PBEsol predicts that the (10-10) facet of hexagonal Mg3RuPd2Sn3 (P-62m) (film 6.6 angstroms in thickness) has a surface energy of 1.15 J/m².

MACE-MPA-0 (machine-learned potential) gives the (110) facet of tetragonal Ti2WNi (P4/mmm) (film 10.9 angstroms in thickness) a surface energy of 2.16 J/m².

SevenNet-l3i5 (machine-learned potential) predicts that the (010) facet of monoclinic ordered Ga0.5Al0.5N (Cm) (film 6.3 angstroms in thickness) has a surface energy of 1.89 J/m².

PBEsol predicts that the (110) facet of tetragonal TiTaMoAl (P4mm) (film 11.5 angstroms in thickness) has a surface energy of 2.40 J/m².

LDA predicts that the (110) facet of tetragonal Sc5Ir4Ga (P4/mmm) (film 4.5 angstroms in thickness) (remark: doubtful: it includes the strain energy of another functional's geometry) has a surface energy of 1.94 J/m².

WC predicts that the (010) facet of monoclinic Ca2PdAu (P2_1/m) (film 8.9 angstroms in thickness) (remark: doubtful: it includes the strain energy of another functional's geometry) has a surface energy of 1.02 J/m².

HISS gives the (100) facet of tetragonal SrMg2Rh2 (P4/mbm) (film 7.8 angstroms in thickness) (remark: doubtful: it includes the strain energy of another functional's geometry) a surface energy of 1.33 J/m².

r2SCAN predicts that the (11-20) facet of rhombohedral Pb2CdSnSe4 (R3m) (film 10.5 angstroms in thickness) has a surface energy of 0.32 J/m².

PBEsol predicts that the (100) facet of monoclinic Ti3Sn2N5 (C2/m) (film 15.0 angstroms in thickness) has a surface energy of -0.70 J/m².

r2SCAN predicts that the (0001) surface of hexagonal K3Bi (P63/mmc) (21.7 Å film) has a surface energy of 0.20 J/m².

PBEsol predicts that the (0001) facet of rhombohedral Mg4NiCu2 (R-3m) (film 21.0 angstroms in thickness) has a surface energy of 0.88 J/m².

HSEsol predicts that the (100) facet of tetragonal SrMg2Zn2 (I4/mmm) (film 11.0 angstroms in thickness) (remark: doubtful: it includes the strain energy of another functional's geometry) has a surface energy of 0.80 J/m².

r2SCAN gives the (11-20) facet of trigonal Sr3Bi2 (tristrontium dibismuthide) (P-3m1) (film 8.4 angstroms in thickness) a surface energy of 0.54 J/m².

LDA predicts that the (11-20) facet of hexagonal Ti2NSb (P6_3/mmc) (film 8.0 angstroms in thickness) (remark: doubtful: it includes the strain energy of another functional's geometry) has a surface energy of 1.76 J/m².

HSE06 predicts that the (010) facet of monoclinic Pb2Sn2HgS5 (Cm) (film 8.3 angstroms in thickness) has a surface energy of 0.10 J/m².

HSE06 predicts that the (11-20) surface of Ta2Nb2CN (P3m1) (6.2 Å film) (remark: doubtful: it includes the strain energy of another functional's geometry) has a surface energy of 3.32 J/m².